First-principles data

Crystal & Symmetry & Case & Theory & Result \\
\hline
MoRu$_{7}$ & Cmm2 & neutral missing molybdenum atom (VMo), 32-atom cell & PBEsol & N(E) within ~0.4 eV of E$_{F}$ 0.886 states/eV per atom \\
W$_{3}$MoSSe$_{7}$ & P3m1 & - & PBE+D3(BJ) & calculated largest E$_{g}$ near the Fermi energy 0.746 eV; calculated energy gap between occupied and unoccupied states 0.746 eV \\
wurtzite MgTe & P63mc & Ga substituting for Mg, 12.5% Ga & PBEsol & lattice parameter a 4.573 angstrom; unit-cell parameter c 7.376 angstrom; doped-site bond distance d$_{avg}$, averaged over the 4 nearest neighbours 2.792 angstrom; relative change in volume per atom -0.102 % \\
NiAg$_{2}$Al$_{3}$ & P4/mmm & (110) face, 8.4 Å film & PET-OMat-S (machine-learned potential) & specific surface energy 1.02 J m⁻² \\